Within HSE, a Sn substitutional on Ge (Sn(Ge)) in Ti₃Ge (I4/mmm) (site fraction 1/9) is found to have a density of states within about 0.4 eV of the Fermi level of 0.680 states/eV per atom.
Within GGA-PBEsol, FeCo₂PdN (P2/m) is found to have a density of states within about 0.4 eV of the Fermi level of 0.971 states/eV per atom, a spin polarisation near the Fermi level of -53.53 % and a largest spin moment on one atom of 2.498 μB.
Ti₃Pd (Pm3̄n) was studied in r²SCAN, where its density of states within about 0.4 eV of the Fermi level equals 1.244 states/eV per atom.
Within r²SCAN, Au substituting for Ir in IrCoPt (I4mm) (1 in 18) (remark: doubtful) is found to have a density of states within about 0.4 eV of the Fermi level of 0.993 states/eV per atom, a spin polarisation near the Fermi level of 0.91 %, a net spin moment of the cell of 0.889 μB and a largest spin moment on one atom of 2.135 μB.